DFT results

- Al_Hf in the Mo(110)–m-HfO2(010)–Mo(110) capacitor stack, N = 9.4×10¹³ cm⁻², m-HfO2 site coordinated to 7 O, 5.5 Å from the electrode's outermost plane at interface 1: r²SCAN (remark: one site in one model; not checked against measurements) formation energy at the electrode's Fermi level (against fcc Al and hcp Hf) 2.00 eV